First-principles data

r²SCAN+rVV10 gives La4GeP2S (space group P2/m) a real relative permittivity (n² − k²) at 633 nm of 5.3 and an imaginary part of the dielectric function at 633 nm of 7.8.
DFT-r2SCAN gives Ag<sub>2</sub>ZnGaS<sub>4</sub> (space group I-4) a single-crystal elastic constant C11 of 87.1 GPa, a single-crystal elastic constant C12 of 66.9 GPa, a single-crystal elastic constant C13 of 60.5 GPa, a single-crystal elastic constant C33 of 75.4 GPa, a single-crystal elastic constant C44 of 24.0 GPa and a single-crystal elastic constant C66 of 32.6 GPa.
r²SCAN+U predicts that Ba<sub>3</sub>FeF<sub>9</sub> (space group Pnma) has an E above hull of 3 meV/atom and a ρ<sub>calc</sub> of 4.93 g cm⁻³.
DFT-r2SCAN predicts that YPd<sub>3</sub>As<sub>2</sub> (space group P-3m1) has an imaginary dielectric function ε<sub>2</sub> (interband only) at 3 eV of 9.9 and an imaginary dielectric function ε<sub>2</sub> (interband only) at 5 eV of 7.1.
r²SCAN+rVV10 predicts that C<sub>4</sub>H<sub>14</sub>Cl<sub>2</sub>N<sub>2</sub>S<sub>2</sub>Te (space group P-1) has a first-order pressure coefficient of the electronic gap of -56.0 meV/GPa, a computed volumetric deformation potential of the energy gap of 0.64 eV, a computed a<sub>V</sub> (lowest direct gap) of 0.86 eV and a bulk modulus of elasticity of 11.4 GPa.
DFT-r2SCAN predicts that Ta<sub>2</sub>NbB<sub>4</sub> (space group Immm) has a g(E<sub>F</sub>) of 0.25 per eV per atom.
DFT-r2SCAN predicts that Rb3NpF6 (space group P21/c) has an average volume per atom of 22.1 Å^3/atom.
DFT-r2SCAN gives VCr<sub>5</sub>Rh<sub>6</sub> (space group Immm) a g(E<sub>F</sub>) of 0.91 per eV per atom.
DFT-r2SCAN gives Li<sub>2</sub>ZnSi (space group P6<sub>3</sub>/mmc) an imaginary dielectric function ε<sub>2</sub> (interband only) at 3 eV of 24 and an imaginary dielectric function ε<sub>2</sub> (interband only) at 5 eV of 7.8.
DFT-r2SCAN predicts that Dy<sub>3</sub>Cu<sub>4</sub>Si<sub>4</sub> (space group Immm) has an imaginary dielectric function ε<sub>2</sub> (interband only) at 0.5 eV of 36, an imaginary dielectric function ε<sub>2</sub> (interband only) at 0.75 eV of 18, an imaginary dielectric function ε<sub>2</sub> (interband only) at 1 eV of 16, an imaginary dielectric function ε<sub>2</sub> (interband only) at 1.25 eV of 16, an imaginary dielectric function ε<sub>2</sub> (interband only) at 1.5 eV of 18 and an imaginary dielectric function ε<sub>2</sub> (interband only) at 2 eV of 18.
DFT-r2SCAN predicts that BaIrZn<sub>2</sub>Sn (space group P4/mmm) has an average volume per atom of 24.7 Å^3/atom.
r²SCAN+rVV10 predicts that BaReCl<sub>6</sub> (space group R-3) has a heat of formation of -1.67 eV atom⁻¹.
DFT-r2SCAN gives LiEuP<sub>3</sub>O<sub>9</sub> (space group P-1) an electron effective mass m* of 0.53 m0.
r²SCAN+rVV10 predicts that RbHgGeSe<sub>3</sub> (space group C2/m) has a per-atom electron population of the occupied Ge(4p) states of 2.4, a per-atom electron population of the occupied Se(4p) states of 4.7 and a normalized first moment of the occupied Se 4p projected density of states about the VBM of -2.15 eV.
DFT-HSE06 gives LiVI<sub>4</sub> (space group P-1) a computed E<sub>g</sub> (direct) of 1.65 eV and a computed band gap in the presence of spin-orbit coupling of 1.10 eV.
DFT-r2SCAN gives CaAc<sub>2</sub>TcO<sub>6</sub> (space group P2<sub>1</sub>/c) an E above hull of 0.0 meV/atom, a cohesive energy of the solid of 6.32 eV atom⁻¹, a ρ<sub>calc</sub> of 7.87 g cm⁻³ and a ΔH<sub>f</sub> (incl. SOC) of -3.070 eV atom⁻¹.
DFT-r2SCAN predicts that Li<sub>4</sub>SrN<sub>2</sub> (space group I4<sub>1</sub>/amd) has an energy separation ΔE to the next valence band of 0.07 eV.
DFT-r2SCAN predicts that HgZnS<sub>2</sub> (space group Pmc2<sub>1</sub>) has an E above hull of 29 meV/atom, a cohesive energy of the solid of 2.54 eV atom⁻¹, a ρ<sub>calc</sub> of 6.08 g cm⁻³ and a ΔH<sub>f</sub> (incl. SOC) of -0.590 eV atom⁻¹.
DFT-r2SCAN predicts that Ca<sub>6</sub>AlN<sub>5</sub> (space group P6<sub>3</sub>/mcm) has a B<sub>0</sub> of 79 GPa.
r²SCAN+rVV10 predicts that PrHIBr (space group P-3m1) has a m<sub>h</sub> (∥ ab) of 1.3 m0 and an effective mass of holes in the c direction of 2.6 m0.
r²SCAN shifted to the HSE06 gap predicts that Rb<sub>3</sub>(SeO<sub>4</sub>)<sub>2</sub> (space group C2) has a refractive index at 589 nm for light polarized at 3° to a of 1.69, a n<sub>b</sub>(589 nm) of 1.75 and a refractive index at 589 nm nearly normal to the ab plane of 4.32.
r²SCAN+rVV10 predicts that AgAlBrCl<sub>3</sub> (space group P1) has a density of states effective mass for electrons of 0.43 m0, an effective density of states for electrons at room temperature of 7e+18 cm⁻³, a spacing of the two lowest CBs of 1.92 eV, a valence-band hole effective mass of 3.2 m0, a density of states effective mass of holes of 3.6 m0 and a valence-band effective DOS at room temperature of 1.7e+20 cm⁻³.
r²SCAN+rVV10 gives RbKAgAs (space group Ama2) an electron mass parallel to the a-axis of 0.22 m0, an electron effective mass along the c axis of 0.63 m0 and a conduction-band effective mass along b of 1.1 m0.
DFT-r2SCAN gives Ca<sub>5</sub>Si<sub>2</sub>As<sub>6</sub> (space group Pbam) an average volume of calcium atoms by Bader partitioning of 14.2 Å^3, an average volume of silicon atoms by Bader partitioning of 15.6 Å^3 and an average volume of arsenic atoms by Bader partitioning of 34.5 Å^3.
r²SCAN+U gives CuCoTeO6 (space group Pc) a magnitude of the Cu spin magnetic moment with spin-orbit coupling of 1.03 Bohr magnetons.
r²SCAN+rVV10 gives RbSiTe3 (space group P-1) an average Bader charge of Rb of 0.80 e, an average Bader charge of Si of 0.87 e and an average Bader charge of Te of -0.56 e.
r²SCAN+rVV10 gives Ho<sub>2</sub>GeI<sub>2</sub> (space group R-3m) a density of states effective mass for electrons of 1.8 m0, an effective density of states for electrons at room temperature of 6e+19 cm⁻³, a spacing of the two lowest CBs of 2.47 eV, a valence-band hole effective mass of 0.83 m0, a density of states effective mass of holes of 1.8 m0 and a valence-band effective DOS at room temperature of 6.1e+19 cm⁻³.
r²SCAN+rVV10 gives U2HfS6 (space group C2/m) an average volume per atom of 25.6 Å^3/atom.
r²SCAN+rVV10 predicts that Tl<sub>3</sub>Bi<sub>2</sub>InTe<sub>6</sub> (space group C2/m) has a normalized first moment of the occupied Te 5p projected density of states about the VBM of -2.42 eV.
DFT-r2SCAN predicts that MgGaAlS<sub>4</sub> (space group I-4) has a single-crystal elastic constant C11 of 64.7 GPa, a single-crystal elastic constant C12 of 28.9 GPa, a single-crystal elastic constant C13 of 38.1 GPa, a single-crystal elastic constant C33 of 62.0 GPa, a single-crystal elastic constant C44 of 37.7 GPa and a single-crystal elastic constant C66 of 31.1 GPa.
DFT-r2SCAN gives PtAg<sub>4</sub> (space group C2/m) an absorption cross section per unit volume of a small sphere in water from 400 to 700 nm of 26 μm²/μm³ and an absorption cross section per unit volume of a small sphere in water from 700 to 1350 nm of 4.7 μm²/μm³.
DFT-r2SCAN gives VNiB (space group Cmcm) an average volume of vanadium atoms by Bader partitioning of 8.4 Å^3, an average volume of nickel atoms by Bader partitioning of 11.8 Å^3 and an average volume of boron atoms by Bader partitioning of 8.2 Å^3.